Calculated properties

Formula; Space group; Case; Method; Remark; Result
Rh; Fm-3m; cleavage through a sheet of Ca on Rh sites in the (111) plane, 4.0 Ca per nm² or 1 per 4 primitive cells of the plane, neutral cell, cut between atomic planes 2.19 Å apart; r²SCAN; r2SCAN probably overstates the clean faces' magnetism; "traction (at a rigid opening of 0.25 Å) 23.8 GPa; traction (at a rigid opening of 0.45 Å) 28.6 GPa; traction (at a rigid opening of 0.5 Å) 28.7 GPa; traction (at a rigid opening of 0.65 Å) 27.7 GPa; traction (at a rigid opening of 0.9 Å) 23.4 GPa; traction (at a rigid opening of 1.4 Å) 14.0 GPa"
copper (Cu); Fm-3m, no. 225; cleavage along a (111) plane doped with Al at Cu sites, 6.03 Al atoms/nm² (1 per 3 primitive surface cells), charge-neutral supercell, cleaved between atomic layers 2.06 Å apart; r²SCAN; -; "traction (at a rigid opening of 0.25 Å) 18.1 GPa; traction (at a rigid opening of 0.45 Å) 21.4 GPa; traction (at a rigid opening of 0.65 Å) 20.3 GPa; traction (at a rigid opening of 0.9 Å) 16.7 GPa; traction (at a rigid opening of 1.4 Å) 9.75 GPa; traction (at a rigid opening of 2.2 Å) 3.29 GPa"